Simulation summary

HSE06 gives an Ag_Ga center in ordered Ga0.875Al0.125As (space group F-43m, #216) (ordered alloy, 24g site, CN = 4 (As), mean bond 2.46 Å) (remark: this charge state isn't settled) a d_min(Ag–As), q = +1 of 2.50 Å and an off-center displacement of Ag (charge state +1) of 0.01 Å.